Computed values

Task: estimate the LDA result for orthorhombic In2Ga3As3Sb2(1 0 0) in Imm2 (thickness t = 4.2 Å).
Answer: calculated Eg^dir 1.353 eV